* TaCoGe in F-43m: DFT (r2SCAN) mean atomic volume 15.1 Å³/atom
* La3NiCu3 in C2/m, no. 12: DFT (r2SCAN) mean atomic volume 22.7 Å³/atom
* RbMnSnBr5 in C2/c: r²SCAN+U+rVV10 mean atomic volume 36.0 Å³/atom
* Y2FeGa8 in P4/mmm, no. 123: DFT (r2SCAN) mean atomic volume 18.0 Å³/atom
* Sr4(BO3)2(O2) in P-1, no. 2: DFT (r2SCAN) mean atomic volume 14.8 Å³/atom
* BiNiSc2O6 in R3: r²SCAN+U mean atomic volume 12.2 Å³/atom
* NaSrMnH6 in F-43m, no. 216: DFT (r2SCAN) mean atomic volume 11.3 Å³/atom
* Pd2Pt4In2B in I4/mmm, no. 139: DFT (r2SCAN) mean atomic volume 15.3 Å³/atom